DFT results

tetragonal HoNi2Si3 (space group #139), face: (1 1 4) / r2SCAN, with faces that a learned potential relaxed and DFT didn't / formation energy of a 5 nm nanoparticle from MLIP-relaxed slabs (no DFT relaxation) -0.500 eV per atom
Gd3YO6 (space group R-3) / r2SCAN+rVV10, with faces that a learned potential relaxed and DFT didn't / formation energy of a 5 nm nanoparticle from MLIP-relaxed slabs (no DFT relaxation) -3.623 eV per atom
orthorhombic MnCoSi (space group #62) / r2SCAN, with faces that a learned potential relaxed and DFT didn't / formation energy of a 5 nm nanoparticle from MLIP-relaxed slabs (no DFT relaxation) -0.249 eV per atom
orthorhombic ZrSnTe4 (space group #36) / r2SCAN+rVV10, with faces that a learned potential relaxed and DFT didn't / formation energy of a 5 nm nanoparticle from MLIP-relaxed slabs (no DFT relaxation) -0.538 eV per atom
Zn3Al2Se6 (space group R3) / r2SCAN+rVV10, with faces that a learned potential relaxed and DFT didn't / formation energy of a 5 nm nanoparticle from MLIP-relaxed slabs (no DFT relaxation) -0.775 eV per atom
ζ-Ti4N3 / r2SCAN, with faces that a learned potential relaxed and DFT didn't / formation energy of a 5 nm nanoparticle from MLIP-relaxed slabs (no DFT relaxation) -1.546 eV per atom
Sc6GeS3 (space group P21/m) / r2SCAN, with faces that a learned potential relaxed and DFT didn't / formation energy of a 5 nm nanoparticle from MLIP-relaxed slabs (no DFT relaxation) -1.271 eV per atom
arsenopyrite-type RuSbTe (space group P21/c) / r2SCAN+rVV10, with faces that a learned potential relaxed and DFT didn't / formation energy of a 5 nm nanoparticle from MLIP-relaxed slabs (no DFT relaxation) -0.124 eV per atom
hexagonal Y4SnN3 (space group #194) / r2SCAN, with faces that a learned potential relaxed and DFT didn't / formation energy of a 5 nm nanoparticle from MLIP-relaxed slabs (no DFT relaxation) -1.414 eV per atom
tetragonal Ni2B (space group #140) / r2SCAN, with faces that a learned potential relaxed and DFT didn't / formation energy of a 5 nm nanoparticle from MLIP-relaxed slabs (no DFT relaxation) -0.107 eV per atom
ZrSi2 (space group Cmcm), face: (0 1 0) / r2SCAN, with faces that a learned potential relaxed and DFT didn't / formation energy of a 5 nm nanoparticle from MLIP-relaxed slabs (no DFT relaxation) -0.411 eV per atom
trigonal NaMnCrF6 (space group #150) / r2SCAN+U, with faces that a learned potential relaxed and DFT didn't / formation energy of a 5 nm nanoparticle from MLIP-relaxed slabs (no DFT relaxation) -2.977 eV per atom